Calculated properties

Crystal & Symmetry & System & Functional & Remark & Formation enthalpy [eV] \\
\hline
cubic IrSi (iridium monosilicide) & #198 & neutral Si vacancy, 32-atom supercell, Ir-rich conditions & PW91 & doubtful: it includes the strain energy of another functional's geometry & 0.86 \\
trigonal NbMo$_{2}$S$_{3}$Se$_{3}$ & #156 & neutral antisite S on the Mo sublattice (site 1 of 2), 36-atom supercell, elemental reference states & SCAN & doubtful: it includes the strain energy of another functional's geometry & 6.10 \\